monoclinic ZrPtS$_2$Se$_2$ [Pm], nanosheet, 4-layer stack
functional: r²SCAN+D3(BJ)
remark: doubtful
ionisation energy: 5.38 eV

ilmenite-type LiNbO$_3$ [R$\bar{3}$]
functional: GGA-PBEsol
C$_{44}$: 26.30 GPa

In2Hf2O7 [C2/m], (010) surface, 13.5 Å film
functional: SevenNet-l3i5 (machine-learned potential)
surface formation energy: 0.83 J/m2

GaB6As [C2], neutral As interstitial, 32-atom cell
functional: PBEsol+D3(BJ)
mean density of states in a window of roughly ±0.4 eV centred on E$_F$: 0.140 states/eV per atom

antifluorite K2O [Fm-3m], neutral K vacancy, 48-atom cell, K-rich
functional: r2SCAN meta-GGA
defect formation energy: 1.93 eV

tetragonal Hf$_2$ZrTiO$_8$ [P$\bar{4}$m2], N at the O position (next to 2 Hf and 1 Ti), substitution level 1/16
functional: DFT-LDA
cell length a: 3.927 Å
length of lattice vector c: 10.21 Å
average distance from the dopant site to its 3 nearest neighbors: 2.028 Å
volume change per atom: 0.611 %

α-Sn [Fd-3m], Ga substituting for Sn, 1 in 32
functional: PET-OMat-S (machine-learned potential)
substitution energy E$_{sub}$: -0.05 eV

YSc2In2N5 [Cm], neutral N vacancy (next to 1 In, 3 Sc and 2 Y), 30-atom cell, from the pure elements
functional: GGA-PBEsol
defect formation energy: 3.33 eV

HfTiGeSi3 [C2], (100) surface, 4.3 Å film
functional: GGA-PBE
remark: doubtful: it includes the strain energy of another functional's geometry
surface formation energy: 1.49 J/m2

cubic Cs$_3$Ba [Fm$\bar{3}$m]
functional: GGA-PBE
mean density of states in a window of roughly ±0.4 eV centred on E$_F$: 0.995 states/eV per atom
Hill shear modulus: 4.70 GPa
Hill-averaged Young's modulus: 11.91 GPa
Poisson's ratio (Hill): 0.269

cubic Si$_4$Ge$_3$C [P$\bar{4}$3m], P at the Si position, substitution level 1/16
functional: GFN1-xTB (tight binding)
mean density of states in a window of roughly ±0.4 eV centred on E$_F$: 0.207 states/eV per atom

monoclinic VMoPt$_4$ [C2/m], (100) slab, 16.8 Å thick
functional: GGA-PBE
nearest-neighbor distance averaged over all atoms: 2.707 Å
height difference between the highest and lowest nuclei in the film: 15.18 Å
min. internuclear distance: 2.675 Å

monoclinic Ta$_2$Br$_5$Cl$_3$ [Cm], neutral Li in an interstitial position, supercell size: 30 atoms
functional: PBE+rVV10L
computed largest energy gap near the Fermi level: 0.718 eV
computed ε(lowest unoccupied) − ε(highest occupied): 0.000 eV

NiFe, (101)-oriented film, thickness ≈ 10 Å, Mn substituted for the outermost Fe
functional: GGA-PBE
magnetic moment: 1.82 μ_B/atom

ZrSi2N4 [P21/m]
functional: GGA-PBEsol
average volume per atom: 12.4 Å³/atom

rock-salt ZrN, (001) slab, 18.2 Å thick
functional: GGA-PBE
WF: 2.29 eV
observed: ZrN (Fm-3m): work function = 3.9 eV

MgZnGe4O10 [Amm2], neutral Zn-on-Ge antisite (site 2 of 2), 48-atom cell
functional: r²SCAN+D3(BJ)-ATM
total spin moment per cell: 2 μ_B
highest spin moment of any atom: 0.328 μ_B

In2GaAl2As5 [Cm], Se substituting for As (next to 1 Al and 3 In), 1 in 15
functional: revPBE
remark: doubtful: it includes the strain energy of another functional's geometry
substitution energy E$_{sub}$: 0.02 eV

monoclinic GeSi$_2$N$_4$ [P2$_1$/m]
functional: PET-OMAD-S (machine-learned potential)
E$_f$: -0.90 eV atom⁻¹

MnP-type NiGe, (001) slab, 11.7 Å thick
functional: GGA-PBE
mean density of states in a window of roughly ±0.2 eV centred on E$_F$: 0.485 states/eV per atom

cubic CsRbPtCl$_6$ [F$\bar{4}$3m]
functional: r2SCAN meta-GGA
remark: doubtful: it includes the strain energy of another functional's geometry
E$_f$: -1.50 eV atom⁻¹

trigonal InGaSb$_2$ [P3m1], (11$\bar{2}$0) slab, 8.9 Å thick
functional: PW91
ionisation energy: 4.79 eV

monoclinic ZrHf$_5$C$_3$N$_3$ [Cm]
functional: GGA-PBE
E$_f$: -1.44 eV atom⁻¹

Fe2Ni [C2/m], (100) surface, 6.1 Å film
functional: GGA-PBE
WF: 4.61 eV